Task: estimate the r2SCAN+rVV10 with HSE06 band edges result for P6_3/mmc Li3As(0001)/P6_3/mmc MoSe2(0001).
Answer: valence offset (film less substrate) 0.956 eV and conduction offset (film less substrate) 0.637 eV

Task: estimate the r2SCAN+rVV10 result for GaAl2N3 (space group Cm).
Answer: shear modulus 125 GPa and Young's modulus 313 GPa

Q: What does r2SCAN+rVV10 give for a P-3m1 CaCd2P2(10-11)/P6_3mc BeO(10-10) stack?
A: The work of separation is 0.612 J/m², the shortest distance across is 2.36 Å and the interface dipole is 0.252 eV.

Task: estimate the r2SCAN+rVV10 with HSE06 band edges result for R-3m RbHoSe2(10-14) on F-43m InP(110) (remark: 4f levels left out).
Answer: valence offset (film less substrate) -0.146 eV and conduction offset (film less substrate) 1.04 eV

Q: What does a dielectric-dependent hybrid with spin–orbit coupling give for PbZrO3/Ba0.5Pb0.5ZrO3 on Ba0.5Pb0.5ZrO3(001) (remark: this method failed a lab check: barrier for electrons)?
A: The electron barrier from the first layer into the second is 0.800 eV.

Task: estimate the a learned potential, on a structure that it relaxed and DFT didn't result for La2AuZnGe2 (space group Pmm2) (partner: MgO(001), face: (0 0 1)).
Answer: work of adhesion to MgO(001) by a learned potential, on a structure that it relaxed and DFT didn't 0.73 J/m² and wetting ratio with MgO(001) by a learned potential, on a structure that it relaxed and DFT didn't 0.27

Task: estimate the r2SCAN+rVV10 result for Fm-3m YSb(100) on F-43m ScPdSb(100) (remark: this method failed a lab check: work of separation).
Answer: work of separation 2.01 J/m²

Task: estimate the r2SCAN+rVV10 with HSE06 band edges result for a film of Fm-3m Ir2P(111) on P6_3mc InN(10-10) (remark: this method failed a lab check: a barrier's change between two metals on one substrate).
Answer: electron barrier -0.513 eV and hole barrier 1.20 eV

Q: What does r2SCAN+rVV10 with HSE06 band edges give for Fm-3m CaF2(111)/Fm-3m CdF2(111)?
A: The valence offset (film less substrate) is -0.465 eV and the conduction offset (film less substrate) is 3.80 eV.
In experiments on the interface of CaF2 with CdF2, the conduction band offset is 2.9 eV (CaF2's edge is the higher, film, on Si(111), XPS).

Q: What does r2SCAN with hybrid band edges give for amorphous Ta2Ti2O9 on 4H-SiC (remark: a learned potential made the glass)?
A: The hole barrier is 2.08 eV.

Task: estimate the r²SCAN result for MnFeGa (space group Pnma).
Answer: calculated band gap 0.00 eV

Task: estimate the r2SCAN+rVV10 with HSE06 band edges result for a film of Pnma Ni2Si(001) on R3m KBrO3(11-20) (remark: this method failed a lab check: a barrier's change between two metals on one substrate).
Answer: electron barrier 1.79 eV and hole barrier 2.99 eV